DFT results

## nickel disilicide [#123]
HSE06 hybrid DFT results
remark: without LO-TO splitting
highest phonon wavenumber at q = 0 (without LO–TO splitting): 494 cm-1